Simulation summary

The reaction Ga(CH3)3(g) → Ga(CH3)2* + CH3* (dissociative adsorption; Ga(CH3)2 goes to the As atom and CH3 to the Ga atom) at two bonded surface atoms (bare Ga and bare As) on clean GaAs(110) with its in-plane lattice constants changed by −1.5% (1.31 nm² slab cell) was studied in rev-vdW-DF2//r²SCAN+rVV10 (remark: not checked against measurements), where its E_ads of the unreacted molecule (negative = bound) equals -0.74 eV and its product energy referenced to the separated reactants equals -1.11 eV. Within RPBE//r²SCAN+rVV10, the reaction N-AlMe2* + NH2 → N-AlMe(NH2)* + Me (ligand's substitution by a radical; following N-H* + AlMe3 → N-AlMe2* + CH4; the grafted Al is bonded to one N and one NH2 of the surface) on AlN(10-10) surface terminated by one NH₂ per top-layer Al and one H per top-layer N (0.93 nm² slab cell) (remark: not checked against measurements) is found to have an E_ads of the unreacted molecule (negative = bound) of 0.01 eV, an energy change on going from the separated reactants to the separated products of -1.16 eV, an E_rxn with the gaseous product still adsorbed, relative to the separated reactants of -1.08 eV and an energy of desorption of the gaseous product of -0.08 eV.